Compound  Case  Functional  Remark  Initial-state indium 1s core-electron binding energy minus its mean value in the film without defects [eV]  Change in the atom's initial-state In 1s binding energy on introducing the defect [eV]
amorphous InGaZnO4 of low density (5.24 g/cm³)  In atom (bonded to 4 O; to 5 O without the defect; 3.79 Å from the defect) at an O vacancy holding one H (charge +1; as H on metal; the missing O was bonded to 1 In, 1 Ga and 1 Zn; nearest metals Ga at 1.6 Å, Zn at 2.1 Å, In at 2.5 Å, Zn at 3.0 Å and In at 3.6 Å)  r²SCAN  not checked against measurements; a learned potential made the glass; without the cell's charged background, about 0.2 eV higher per unit of positive charge; with the core hole its sign may differ  0.33  0.31